Crystal	Case	Theory	Remark	Result
gas-phase reaction AlMeCl2 + HF → AlFCl2 + CH4	-	CCSD(T)//PBE0-D3(BJ)	-	heat of reaction at 298 K (ΔH, negative if exothermic) -165.9 kJ/mol
the gas-phase abstraction Ru(PhEt)(chd) + CH3 → Ru(cyclo[C(CH2CH2)CHCHCHCHCH])(chd) + CH4	PhEt: ethylbenzene, chd: 1,3-cyclohexadiene	PBE0-D3(BJ)//ωB97X-D3(BJ)	the same calculation in ωB97M-V missed its lab check on transition metals' reaction enthalpies	heat of reaction ΔH at 298 K -18.2 kJ/mol